First-principles data

LaYScAlO6 [Pc, No. 7]
functional: r²SCAN
theoretical density: 5.62 g cm⁻³
energy relative to the most stable decomposition products: 40 meV atom⁻¹
energy of cohesion: 6.97 eV per atom